Calculations on Nb3MoSi2Ge2 (Pmm2) with SCAN+rVV10 yield a volume of 16 Å³/atom.